Simulation summary

[PBEsol on HSE06 geometries] monoclinic hafnia in #14, Ta-on-Hf substitution next to a Zr-on-Hf substitution (TaHf–ZrHf), charge -1, spin 1, about C1 symmetry, nucleus: Zr with 7 O at 2.06 to 2.29 Å, part of the defect, 3.33 Å from the atom with the most spin (remark: not checked against measurements): quadrupole coupling eQVzz/h of ⁹¹Zr = -15.2 MHz
[r2SCAN ΔSCF on HSE06 geometries] Al2O3 (amorphous) on Ga2O3(-201) (β phase), O atom (bonded to 3 Al at 1.74 to 1.90 Å; 2.6 Å from the defect's centre; 4.7 Å into the amorphous Al2O3 from the other interface) at an O vacancy (charge +2; 5.4 Å into the amorphous Al2O3 from the interface) in a stack (remark: atoms' shifts narrowly missed their lab check; one small model of the interface; the glass has partly ordered; includes a wider rearrangement of the stack; atoms move off their sites; includes this model's interface dipole): core-level O 1s binding-energy shift (relative to the mean line inside the β-Ga2O3 without the defect) = 0.68 eV
[DD-r2SCAN] 4H-silicon carbide, Be-on-Si substitution next to a Sc-on-Si substitution (BeSi–ScSi), minimum-energy configuration at every charge state (remark: not checked against measurements): lowest principal value of the elastic dipole (positive if it expands the crystal) (charge -1, Fermi level at the valence band top) = -13.5 eV, middle principal value of the elastic dipole (positive if it expands the crystal) (charge -1, Fermi level at the valence band top) = 11.7 eV, highest principal value of the elastic dipole (positive if it expands the crystal) (charge -1, Fermi level at the valence band top) = 19.9 eV
[r2SCAN meta-GGA] zinc-blende GaP in F-43m, N on P's site next to O on P's site, charge -1, C1 symmetry, local vibrational mode: the 3rd highest of 5 (remark: the cell may be too small): harmonic wavenumber = 486 cm-1, harmonic wavenumber (64-site cell, one k-point) = 483 cm-1, harmonic wavenumber (¹⁵N in place of ¹⁴N at the defect's N) = 471 cm-1
[r2SCAN meta-GGA] zircon (ZrSiO4), Y-on-Zr substitution next to H at an interstitial site (Y_Zr–H_i), charge state 0 (remark: such values missed their lab check): initial-state O 1s binding-energy shift from the perfect crystal (one atom 3.6 Å from the defect's centre) = 0.04 eV, initial-state O 1s binding-energy shift from the perfect crystal (one atom 3.7 Å from the defect's centre) = -0.31 eV
[r2SCAN with a full core hole] amorphous oxide of Ga and Zn in the atomic ratio 2:1, O atom (neighbours Ga at 1.90 Å (which has 4 O), Ga at 1.91 Å (4 O), Ga at 1.92 Å (4 O)), defect-free, melt-quenched sample 7, broadened by 1 eV, energy scale aligned to the experimental peak of ZnO (remark: not checked against measurements; a learned potential made the glass): peak cross-section of the O K-edge absorption (the only peak) = 1.69 Mb
[r2SCAN with HSE06 band edges] ordered Mg0.25Zn0.75Se in #215, Ge-on-Mg substitution (GeMg), alloy with ordered site occupancies, growth conditions best suited to forming the defect, μ_Ge − μ_Ge(elemental) = 0 eV, μ_Mg − μ_Mg(elemental) = -2.42 eV (remark: not checked against measurements): formation energy with Fermi level at valence band top (charge +2) = -1.53 eV, formation energy with Fermi level at valence band top (charge +1) = -0.33 eV, formation energy with Fermi level at valence band top (charge 0) = 1.17 eV, formation energy with Fermi level at valence band top (charge -1) = 4.46 eV, formation energy with Fermi level in mid gap = 0.99 eV
[r2SCAN on PBEsol geometries] Nb (niobium) in #229, substitutional Rh on the Nb site at the 1/2⟨111⟩ screw dislocation, slip vector 1/2⟨111⟩, line sense along ⟨111⟩, one defect per 8.5 Å of dislocation length (remark: this method missed its lab check in other metals; only the best place tried, as it's hardly bound or is repelled): binding energy to the dislocation (positive if they attract) = -0.06 eV
[r2SCAN meta-GGA] amorphous oxide of In and Ga in the atomic ratio 2:1, In atom (bonded to 5 O; 3.90 Å from the defect) at an O vacancy holding one H (charge -1; as H on metal; the missing O was bonded to 2 In and 2 Ga; nearest metals In at 1.9 Å, Ga at 2.1 Å, In at 2.2 Å, Ga at 2.3 Å and Ga at 3.4 Å) (remark: such values missed their lab check, which had only other elements; a learned potential made the glass; it may ionize in a larger cell; metals trap two of the electrons, and in HSE06 such forms are almost never as stable as charge +1; includes a lasting rearrangement of the glass): quadrupole coupling C_Q of ¹¹⁵In = -321 MHz, field-gradient asymmetry η = 0.82
[PBEsol ΔSCF on r2SCAN+rVV10 geometries] α-cristobalite SiO2 (101) with silanol number αOH = 4.9 nm⁻² (single silanols), N atom (in C10H24N3O3W; bonded to 2 C and W) of the adsorbed product of the step O-W(NtBu)2(NMe2)* + O3 → O-W(NtBu)2(NMeCH2-OOOH)* (earlier: W(NtBu)2(NMe2)2 binds at O-H and loses NMe2 as HNMe2), surface coverage 0.61 nm⁻² (remark: not checked against measurements; the product may have lower forms): core-level N 1s binding-energy shift (relative to N bonded to 2 C and W in gaseous W(NtBu)2(NMe2)2) = 0.83 eV
[r2SCAN+rVV10] AlN(10-10), with one OH on each top Al and one H on each top N, reaction O-H* + Ti(NMe2)4 → O-Ti(NMe2)3* + HNMe2 (first ligand exchange), 0.93 nm² cell: zero-point correction to the activation barrier (from the adsorbed state) = -0.07 eV, zero-point correction to the transition-state energy (relative to the separated reactants) = -0.05 eV, zero-point correction to the adsorption energy before reaction = 0.02 eV
[HSE06 hybrid DFT] GaAs (gallium arsenide), Be-on-Ga substitution next to a missing As atom (BeGa–VAs), charge +1, spin 1/2, about Cs symmetry, nucleus: As with 4 Ga at 2.45 to 2.46 Å, 6.19 Å from the atom with the most spin (remark: this charge is never the stable one; the isotropic part lacks core polarization; in a test radical the isotropic part was over 25% off the all-electron value): principal ⁷⁵As hyperfine value (smallest in size) = 24.8 MHz, principal ⁷⁵As hyperfine value (middle in size) = 25.7 MHz, principal ⁷⁵As hyperfine value (largest in size) = 38.3 MHz
[HSE06 on r2SCAN geometries] InP (indium phosphide) in #216, ordered Sn-for-In substitution (1 per 8 In sites), neutral In7SnP8 supercell, space group F-43m, uniaxial tension along [111], all other stress components relaxed (remark: not checked against measurements; earlier instabilities weren't tested): ideal tensile strength (estimated at r2SCAN's peak strain) = 11.3 GPa
[harmonic transition-state theory on rev-vdW-DF2] HCOOH* → CHOH* + O* on Ru(0001) at a MeCp precoverage of 1.9 nm⁻², supercell area of 1.59 nm² (remark: this method missed its lab check on clean surfaces' barriers): log10 of the forward rate constant in s⁻¹ (200 °C) = 4.7, log10 of the forward rate constant in s⁻¹ (300 °C) = 6.0, log10 of the forward rate constant in s⁻¹ (400 °C) = 6.9
[rev-vdW-DF2] SiO on Si-terminated Mo3Si(110) with 11.8 O atoms per nm² preadsorbed, supercell area of 1.35 nm² (remark: this method missed its lab check on clean surfaces; the surface itself rearranges; the layer rearranges into a higher form than its reference, and a lower one may exist; the layer has a lower arrangement that the search missed): adsorption energy (negative if bound) = -2.20 eV, change in adsorption energy from the clean surface (positive if weaker) = 0.50 eV
[RPBE//r2SCAN+rVV10] PbF2 (β polymorph), (111) surface, reaction Pb* + 2 F* + NH3(g) → Pb vacancy + PbF2(NH3)(g) at a top Pb atom (originally bonded to 7 F), 1.35 nm² supercell (remark: not checked against measurements; the vacancy's form may be peculiar to r2SCAN+rVV10): overall reaction energy per atom removed = 2.30 eV